HSE06 + transition-state theory with a kT/h prefactor gives a regular Si-N bond near the interface of nitrided SiO2 on Si(001) (1.5 Å into the amorphous SiO2 from interface 1, total charge 0, reaction: Si-N + HF → Si-F + H-N) (remark: one path at one site in one model; may include a change elsewhere in the stack; more than one step, with one saddle converged; not checked against measurements) a log10(k_f/s⁻¹) with zero-point energy correction at 125 °C of 4.1, a log10(k_f/s⁻¹) with zero-point energy correction at 400 °C of 7.9, a base-10 logarithm of the reverse rate constant (s⁻¹) including zero-point energy at 125 °C of -3.9 and a base-10 logarithm of the reverse rate constant (s⁻¹) including zero-point energy at 400 °C of 3.2.

r2SCAN + transition-state theory with a kT/h prefactor gives a vacant O site near the boundary between a nitrided SiO2 film and the polar faces of the 4H polytype of SiC (0.4 Å into the amorphous SiO2 from interface 1, the Si face, (0001), of 4H-SiC against nitrided SiO2, total charge 0, reaction: Si-Si + H2 → Si-H + H-Si) (remark: one path at one site in one model; may include a change elsewhere in the stack; not checked against measurements) a log10(k_f/s⁻¹) with zero-point energy correction at 125 °C of -10.9, a log10(k_f/s⁻¹) with zero-point energy correction at 400 °C of -0.9, a base-10 logarithm of the reverse rate constant (s⁻¹) including zero-point energy at 125 °C of -13.4 and a base-10 logarithm of the reverse rate constant (s⁻¹) including zero-point energy at 400 °C of -2.4.